ordered Hf0.5Zr0.5O2 (#7), O–W defect pair (O_i–W_Hf), polar orthorhombic phase, Hf and Zr in alternate (001) planes, charge 0, at a 3-fold site of O, C1 symmetry, local vibrational mode: the highest of 2, mainly a stretch of W-O; RPBE at r2SCAN's lattice (remark: its lab check passed, but had no case like this); vibrational frequency in the harmonic approximation 832 cm^-1
bare W(110), band of the bend of CH bonded to two C and W (the 5th highest in wavenumber of 7 such; one mode per cell) at the reacting site after the step aniline → NHPh* + H* (aniline dissociates at a bond to H), 1.1 nm² cell; rev-vdW-DF2 (remark: such values missed their lab check in r2SCAN+rVV10; the product may have lower forms); vibrational frequency in the harmonic approximation 791 cm^-1
rhombohedral perovskite LaAlO3, H–F defect pair (H_i–F_O), charge 0, C1 symmetry, local vibrational mode: the highest of 3; HSE06 at r2SCAN's lattice; ω_harm (80-site cell, 1 k-point) 1516 cm^-1
β-Si3N4(0001) surface terminated with 6.0 NH2 and 6.0 NH per nm², band of the symmetric N-H stretch of weakly hydrogen-bonded NH2 bonded to Si (one mode per cell) at the reacting site after the step N-H* + N-Hf(NH2)3* → (N)2Hf(NH2)2* + NH3 (earlier: HfCl4 binds at N-H and loses Cl as HCl, then NH3 replaces the grafted group's Cl with NH2, releasing HCl (three times)), 1.5 nm² supercell; rev-vdW-DF2 (remark: such values missed their lab check in r2SCAN+rVV10; the product may have lower forms); vibrational frequency in the harmonic approximation 3404 cm^-1